Simulation summary

Ga2SbAs (Cmmm, orthorhombic) by mBJ => calculated band gap 0.83 eV; vs measured: GaAs0.5Sb0.5 (alloy, F-43m): band gap = 0.81 eV
RhPt2Zn (I4/mmm, tetragonal) by HSEsol => calculated band gap 0.00 eV